DFT results

Compound & Symmetry & Case & Method & Result \\
\hline
Ga$_3$AlPBi$_3$ & Amm2, orthorhombic & - & GGA-PBEsol & mean density of states in a window of roughly ±0.2 eV centred on E$_F$ 0.126 states/eV per atom; Voigt–Reuss–Hill shear modulus 21.73 GPa; aggregate Young's modulus Y (VRH) 56.54 GPa; VRH Poisson's ratio 0.301; longitudinal wave velocity of the polycrystalline aggregate 3.432 km/s; speed of sound (shear waves, polycrystal) 1.832 km/s \\
MoAl$_2$ & P2/m, monoclinic & - & HSE03 & mean density of states in a window of roughly ±0.2 eV centred on E$_F$ 0.587 states/eV per atom \\
LaScSe$_2$ & P4/mmm, tetragonal & using the YScSe$_2$ cell parameters & MS-B86bl & mean density of states in a window of roughly ±0.2 eV centred on E$_F$ 0.597 states/eV per atom; mean Fermi speed 6.225 10⁵ m/s \\
Ta$_2$Se & P4/nmm, tetragonal & - & GGA-PBEsol & mean density of states in a window of roughly ±0.2 eV centred on E$_F$ 0.654 states/eV per atom; unscreened plasma energy averaged over polarisation directions 2.897 eV; Drude ħω_p (ab-plane component) 3.121 eV; c-axis Drude plasma frequency 2.387 eV; product of resistivity and electron mean free path, averaged over directions 18.30 10⁻¹⁶ Ω m²; basal-plane ρλ 16.09 10⁻¹⁶ Ω m² \\